Computed values

Bi2Sb2Se3Te3 [No. 166], ordered, space group R-3m, 20% unlike pairs by vdW-DF-C09 (remark: doubtful: it includes the strain energy of another functional's geometry) -> energy measured from that of the R-3m ordering with an unlike-pair fraction of 0% 4.024 meV per atom
Pb2Cd2SnSe5 [R3m], R3m order with 25% unlike pairs by r²SCAN (remark: doubtful) -> energy measured from that of the R-3m ordering with an unlike-pair fraction of 0% -3.870 meV per atom